Computed values

We ran DFT (LDA) on the NaLuSe₂(112̄0) surface (R3̄m) (film 6.0 angstroms in thickness) and found that its ionization energy is 4.75 eV.
When chlorine substituting for selenium (site 2 of 2) in La₆IrP₂Se₃ (P1̄) (site fraction 1/9) is calculated with DFT-r2SCAN, the substitution energy is 0.39 eV.